Calculated properties

interstitial molecular H2 in amorphous InGaZnO4 quenched at 3 K/ps, mean of void-adjacent sites
functional: r²SCAN + transition-state theory
remark: a learned potential made the glass; not checked against measurements
log10(Γ/s⁻¹) for H2 site-to-site hopping via the lowest barrier, q = 0, T = 100 °C: -0.3
log10(Γ/s⁻¹) for H2 site-to-site hopping via the lowest barrier, q = 0, T = 250 °C: 3.3
log10(Γ/s⁻¹) for H2 site-to-site hopping via the lowest barrier, q = 0, T = 400 °C: 5.3

cubic Al2Lu [Fd-3m], aluminum-on-lutetium-site plus lutetium monovacancy pair
functional: DFT (PBEsol)
remark: the same calculation in r2SCAN missed its lab check on diffusion in compounds
activation barrier for hopping: 1.19 eV
diffusion activation energy Q, E_f + Em, stoichiometric composition at 300 °C: 4.77 eV